Calculated properties

SrLaY3Ge3O13 (P63) (temperature: 300) was studied in Boltzmann equation in the hybrid HSE06, where its mean lattice thermal conductivity at 300 K by the Boltzmann equation in HSE06 equals 1.28 W/(m K), its lattice thermal conductivity in its worst direction at 300 K by the Boltzmann equation in HSE06 equals 1.17 W/(m K), its ratio of the best direction's lattice thermal conductivity to the worst's at 300 K by the Boltzmann equation in HSE06 equals 1.28, its mean width of the phonons, as a share of their frequency, in HSE06 at 300 K equals 4.2 % and its share of the lattice thermal conductivity that is tunnelling between modes at 300 K by the Boltzmann equation in HSE06 equals 48.04 %.

Within Boltzmann equation in the hybrid HSE06, BeAl₂SiO₆ (P4₂/nmc, No. 137) (temperature: 300) is found to have a mean lattice thermal conductivity at 300 K by the Boltzmann equation in HSE06 of 37.64 W/(m K), a lattice thermal conductivity in its worst direction at 300 K by the Boltzmann equation in HSE06 of 24.34 W/(m K), a ratio of the best direction's lattice thermal conductivity to the worst's at 300 K by the Boltzmann equation in HSE06 of 1.82, a mean width of the phonons, as a share of their frequency, at 300 K by the Boltzmann equation in HSE06 of 0.50 % and a share of the lattice thermal conductivity that is tunnelling between modes at 300 K by the Boltzmann equation in HSE06 of 2.83 %.

TiO₂ (C2/m, No. 12) (temperature: 300) was studied in Boltzmann equation in the hybrid HSE06, where its mean lattice thermal conductivity at 300 K by the Boltzmann equation in HSE06 equals 6.91 W/(m K), its lattice thermal conductivity in its worst direction at 300 K by the Boltzmann equation in HSE06 equals 3.52 W/(m K), its ratio of the best direction's lattice thermal conductivity to the worst's at 300 K by the Boltzmann equation in HSE06 equals 2.79, its mean width of the phonons, as a share of their frequency, at 300 K by the Boltzmann equation in HSE06 equals 2.84 % and its share of the lattice thermal conductivity that is tunnelling between modes at 300 K by the Boltzmann equation in HSE06 equals 9.74 %. Experimentally, TiO2 (phase not stated) has a thermal conductivity of 6.7 W/(m K) (300 K).

Cu₃HfTa₃O₁₁ (C2/c, No. 15) (temperature: 300) was studied in Boltzmann equation in the hybrid HSE06, where its mean lattice thermal conductivity at 300 K by the Boltzmann equation in HSE06 equals 2.86 W/(m K), its mean width of the phonons, as a share of their frequency, at 300 K by the Boltzmann equation in HSE06 equals 2.32 % and its share of the lattice thermal conductivity that is tunnelling between modes at 300 K by the Boltzmann equation in HSE06 equals 20.37 %.

BaPt₂S₃ (P4₁2₁2, No. 92) (temperature: 300) was studied in Boltzmann equation in the hybrid HSE06, where its mean lattice thermal conductivity at 300 K by the Boltzmann equation in HSE06 equals 1.19 W/(m K), its lattice thermal conductivity in its worst direction at 300 K by the Boltzmann equation in HSE06 equals 0.98 W/(m K), its ratio of the best direction's lattice thermal conductivity to the worst's at 300 K by the Boltzmann equation in HSE06 equals 1.31, its mean width of the phonons, as a share of their frequency, at 300 K by the Boltzmann equation in HSE06 equals 3.82 % and its share of the lattice thermal conductivity that is tunnelling between modes at 300 K by the Boltzmann equation in HSE06 equals 23.21 %.

Within Boltzmann equation in the hybrid HSE06, TlBaMg₃V₃O₁₂ (C2/c, No. 15) (temperature: 300) is found to have a mean lattice thermal conductivity at 300 K by the Boltzmann equation in HSE06 of 1.31 W/(m K), a lattice thermal conductivity in its worst direction at 300 K by the Boltzmann equation in HSE06 of 1.07 W/(m K), a ratio of the best direction's lattice thermal conductivity to the worst's at 300 K by the Boltzmann equation in HSE06 of 1.52, a mean width of the phonons, as a share of their frequency, in HSE06 at 300 K of 3.9 % and a share of the lattice thermal conductivity that is tunnelling between modes at 300 K by the Boltzmann equation in HSE06 of 44.67 %.

Within Boltzmann equation in the hybrid HSE06, MgZn3O4 (P63mc) (temperature: 300) is found to have a mean lattice thermal conductivity at 300 K by the Boltzmann equation in HSE06 of 33.70 W/(m K), a lattice thermal conductivity in its worst direction at 300 K by the Boltzmann equation in HSE06 of 32.37 W/(m K), a ratio of the best direction's lattice thermal conductivity to the worst's at 300 K by the Boltzmann equation in HSE06 of 1.12, a mean width of the phonons, as a share of their frequency, at 300 K by the Boltzmann equation in HSE06 of 1.00 % and a share of the lattice thermal conductivity that is tunnelling between modes at 300 K by the Boltzmann equation in HSE06 of 1.74 %.

MgBe2S3 (Cmc21) (temperature: 300) was studied in Boltzmann equation in the hybrid HSE06, where its mean lattice thermal conductivity at 300 K by the Boltzmann equation in HSE06 equals 26.03 W/(m K), its lattice thermal conductivity in its worst direction at 300 K by the Boltzmann equation in HSE06 equals 24.48 W/(m K), its ratio of the best direction's lattice thermal conductivity to the worst's at 300 K by the Boltzmann equation in HSE06 equals 1.11, its mean width of the phonons, as a share of their frequency, at 300 K by the Boltzmann equation in HSE06 equals 0.61 % and its share of the lattice thermal conductivity that is tunnelling between modes at 300 K by the Boltzmann equation in HSE06 equals 0.77 %.

Within Boltzmann equation in the hybrid HSE06, LiBO2 (Pna21) (temperature: 300) is found to have a mean lattice thermal conductivity at 300 K by the Boltzmann equation in HSE06 of 37.02 W/(m K), a lattice thermal conductivity in its worst direction at 300 K by the Boltzmann equation in HSE06 of 33.31 W/(m K), a ratio of the best direction's lattice thermal conductivity to the worst's at 300 K by the Boltzmann equation in HSE06 of 1.17, a mean width of the phonons, as a share of their frequency, at 300 K by the Boltzmann equation in HSE06 of 0.60 % and a share of the lattice thermal conductivity that is tunnelling between modes at 300 K by the Boltzmann equation in HSE06 of 1.00 %.

Within Boltzmann equation in the hybrid HSE06, CuInS₂ (Pmc2₁, No. 26) (temperature: 300) is found to have a mean lattice thermal conductivity at 300 K by the Boltzmann equation in HSE06 of 8.76 W/(m K), a lattice thermal conductivity in its worst direction at 300 K by the Boltzmann equation in HSE06 of 7.43 W/(m K), a ratio of the best direction's lattice thermal conductivity to the worst's at 300 K by the Boltzmann equation in HSE06 of 1.29, a mean width of the phonons, as a share of their frequency, in HSE06 at 300 K of 2.3 % and a share of the lattice thermal conductivity that is tunnelling between modes at 300 K by the Boltzmann equation in HSE06 of 1.03 %. When CuInS2 (chalcopyrite, I-42d) is measured, the thermal conductivity is 0.037 W/(cm K), or 3.7 W/(m K).

SnSi4 (R-3m) (temperature: 300) was studied in Boltzmann equation in the hybrid HSE06, where its mean lattice thermal conductivity at 300 K by the Boltzmann equation in HSE06 equals 40.85 W/(m K), its lattice thermal conductivity in HSE06 at 300 K in the worst direction equals 19.03 W/(m K), its ratio of the lattice thermal conductivity in HSE06 at 300 K in the best direction to that in the worst equals 2.7, its mean width of the phonons, as a share of their frequency, in HSE06 at 300 K equals 0.3 % and its share of the lattice thermal conductivity that is tunnelling between modes at 300 K by the Boltzmann equation in HSE06 equals 0.44 %.

Within Boltzmann equation in the hybrid HSE06, LuHO (F4̄3m, No. 216) (temperature: 300) is found to have a mean lattice thermal conductivity at 300 K by the Boltzmann equation in HSE06 of 31.35 W/(m K), a lattice thermal conductivity in HSE06 at 300 K in the worst direction of 31.3 W/(m K), a ratio of the best direction's lattice thermal conductivity to the worst's at 300 K by the Boltzmann equation in HSE06 of 1.00, a mean width of the phonons, as a share of their frequency, at 300 K by the Boltzmann equation in HSE06 of 0.98 % and a share of the lattice thermal conductivity that is tunnelling between modes at 300 K by the Boltzmann equation in HSE06 of 0.35 %.

Within Boltzmann equation in the hybrid HSE06, CoS (F4̄3m, No. 216) (temperature: 300) (remark: without scattering by spins) is found to have a mean lattice thermal conductivity at 300 K by the Boltzmann equation in HSE06 of 87.43 W/(m K), a lattice thermal conductivity in its worst direction at 300 K by the Boltzmann equation in HSE06 of 87.43 W/(m K) and a ratio of the best direction's lattice thermal conductivity to the worst's at 300 K by the Boltzmann equation in HSE06 of 1.00.

2H-CuScO₂ (temperature: 300) was studied in Boltzmann equation in the hybrid HSE06, where its mean lattice thermal conductivity at 300 K by the Boltzmann equation in HSE06 equals 32.30 W/(m K), its lattice thermal conductivity in its worst direction at 300 K by the Boltzmann equation in HSE06 equals 23.75 W/(m K), its ratio of the best direction's lattice thermal conductivity to the worst's at 300 K by the Boltzmann equation in HSE06 equals 2.08, its mean width of the phonons, as a share of their frequency, at 300 K by the Boltzmann equation in HSE06 equals 1.13 % and its share of the lattice thermal conductivity that is tunnelling between modes at 300 K by the Boltzmann equation in HSE06 equals 0.68 %.

Hg2Ga4GeSiP8 (Pm) (temperature: 300, grain: 50) was studied in Boltzmann equation in the hybrid HSE06, where its mean lattice thermal conductivity at 300 K by the Boltzmann equation in HSE06 equals 12.72 W/(m K), its lattice thermal conductivity in its worst direction at 300 K by the Boltzmann equation in HSE06 equals 11.30 W/(m K), its ratio of the best direction's lattice thermal conductivity to the worst's at 300 K by the Boltzmann equation in HSE06 equals 1.25, its mean width of the phonons, as a share of their frequency, at 300 K by the Boltzmann equation in HSE06 equals 0.62 %, its share of the lattice thermal conductivity that is tunnelling between modes at 300 K by the Boltzmann equation in HSE06 equals 0.62 % and its mean lattice thermal conductivity in HSE06 at 300 K in grains of 50 nm equals 3 W/(m K).

KGa₄AlSnP₆ (P3m1, No. 156) (temperature: 300) was studied in Boltzmann equation in the hybrid HSE06, where its mean lattice thermal conductivity at 300 K by the Boltzmann equation in HSE06 equals 12.92 W/(m K), its lattice thermal conductivity in HSE06 at 300 K in the worst direction equals 2.28 W/(m K), its ratio of the lattice thermal conductivity in HSE06 at 300 K in the best direction to that in the worst equals 8, its mean width of the phonons, as a share of their frequency, in HSE06 at 300 K equals 0.6 % and its share of the lattice thermal conductivity that is tunnelling between modes at 300 K by the Boltzmann equation in HSE06 equals 0.56 %.